Task: estimate the vdW-DF-C09 result for Hf$_3$WSc$_2$YN$_8$ in C2/m, No. 12 (remark: doubtful: it includes the strain energy of another functional's geometry).
Answer: enthalpy of mixing ΔH$_{mix}$ from the R$\bar{3}$m end members Sc$_3$WHf$_3$N$_8$ and Y$_3$WHf$_3$N$_8$ 17.82 meV atom⁻¹